First-principles data

formula & space group & system & functional & remark & result \\
\hline
HgZn4Se2Te3 & R3m & +2.4% uniaxial strain along [11-20], other dimensions held & Stillinger-Weber (force field) & - & ΔE vs. the undeformed cell 4.275 meV/atom; axial stress under uniaxial loading (tensile positive) 2.061 GPa \\
ScZn$_{2}$ & P6/mmm, hexagonal & -3% biaxial strain in the (0001) plane & PET-OMat-S (machine-learned potential) & - & ΔE vs. the undeformed cell 18.91 meV/atom; average in-plane stress (σ$_{xx}$ + σ$_{yy}$)/2 (tensile > 0) -6.040 GPa \\
ZrTe2S6 & C2/m & -3% biaxial strain in the (001) plane & rVV10 & - & ΔE vs. the undeformed cell 10.88 meV/atom; average in-plane stress (σ$_{xx}$ + σ$_{yy}$)/2 (tensile > 0) -2.479 GPa \\
ordered Cs$_{0.25}$K$_{0.25}$Rb$_{0.5}$MgP & I4mm, tetragonal & +2% biaxial strain in the (100) plane & DFT-PBEsol & - & ΔE vs. the undeformed cell 3.802 meV/atom; average in-plane stress (σ$_{xx}$ + σ$_{yy}$)/2 (tensile > 0) 1.092 GPa \\
ordered In$_{0.2}$Ga$_{0.6}$Al$_{0.2}$Sb & R3m, rhombohedral & -1% biaxial strain in the (0001) plane & r2SCAN+SOC & - & ΔE vs. the undeformed cell 2.183 meV/atom; average in-plane stress (σ$_{xx}$ + σ$_{yy}$)/2 (tensile > 0) -1.177 GPa \\
hexagonal ZnTe & P6$_{3}$mc, hexagonal & -1.2% biaxial strain in the (0001) plane & Stillinger-Weber (force field) & - & ΔE vs. the undeformed cell 2.158 meV/atom; average in-plane stress (σ$_{xx}$ + σ$_{yy}$)/2 (tensile > 0) -1.042 GPa \\
GeBi$_{4}$Te$_{7}$ & P$\bar{3}$m1, trigonal & -2.4% uniaxial strain along [11-20] & optB86b-vdW & - & ΔE vs. the undeformed cell 3.128 meV/atom; axial stress under uniaxial loading (tensile positive) -1.259 GPa \\
CsK2TlCl4 & P2/m & +2.4% biaxial strain in the (001) plane & DFT-r2SCAN & - & ΔE vs. the undeformed cell 2.396 meV/atom; average in-plane stress (σ$_{xx}$ + σ$_{yy}$)/2 (tensile > 0) 0.455 GPa \\
GeSi$_{2}$ & P3m1, trigonal & +2.4% uniaxial strain along [0001] & WC & - & ΔE vs. the undeformed cell 6.099 meV/atom; axial stress under uniaxial loading (tensile positive) 3.886 GPa \\
3R-LaCuO$_{2}$ & - & +1.2% biaxial strain in the (0001) plane & PET-OMAD-S (machine-learned potential) & - & ΔE vs. the undeformed cell 2.915 meV/atom; average in-plane stress (σ$_{xx}$ + σ$_{yy}$)/2 (tensile > 0) 2.132 GPa \\
CdIn2SiO6 & R3 & +2.25% biaxial strain in the (0001) plane, other dimensions held & DFT-r2SCAN & - & ΔE vs. the undeformed cell 16.89 meV/atom; average in-plane stress (σ$_{xx}$ + σ$_{yy}$)/2 (tensile > 0) 9.977 GPa \\
L12 FePt3 & Pm-3m & -1.5% uniaxial strain along [110] & MEAM (force field) & not the ground state & ΔE vs. the undeformed cell 2.212 meV/atom; axial stress under uniaxial loading (tensile positive) -3.437 GPa \\